{"compound": "gaseous GeCl2(NEtMe)", "system": "name: dichloro(ethylmethylamido)germanium", "method": "ωB97X-D3(BJ)", "distance from the germanium centre to a ligand chlorine atom [Å]": 2.170, "Ge–N interatomic distance [Å]": 1.828, "θ_Cl-Ge-Cl [deg]": 108, "smallest Cl–Ge–N bond angle [deg]": 105, "largest Cl–Ge–N bond angle [deg]": 106}